First-principles data

Cs2RhF6 [I4/mmm, tetragonal]; r²SCAN; site moments (Rh): 0.58 μB
CsRb2NpCl6 [P2_1/c, monoclinic]; r2SCAN+U; site moments (Np): 3.70 μB
HgUCl4 [C2/c, monoclinic]; r2SCAN+rVV10; site moments (U): 1.87 μB
Tl2CrPaS4 [P2/m, monoclinic]; r²SCAN; site moments (Cr): 3.46 μB; site moments (Pa): 0.74 μB
Rb3EuSi2O7 [P6_3/mmc, hexagonal]; r²SCAN; site moments (Eu): 5.95 μB
CsRbAgF4 [Cmcm]; r²SCAN; site moments (Ag): 0.56 μB
SrNi2F6 [P-31m]; r2SCAN+U; site moments (Ni): 1.75 μB; site moments (F): 0.06 μB
C4H16Cl2CuN4O8 [P-1]; r2SCAN+rVV10; site moments (Cu): 0.63 μB
MnPd6Sn [P4/mmm, tetragonal]; r²SCAN; site moments (Mn): 4.18 μB
Ba2ScInO6 [Fm-3m, cubic]; r²SCAN; site moments (O): 0.33 μB
Ni4Rh [I4/mmm, tetragonal]; r²SCAN; site moments (Rh): 0.86 μB
LiInCr4S8 [F-43m, cubic]; r²SCAN; site moments (Cr): 2.78 μB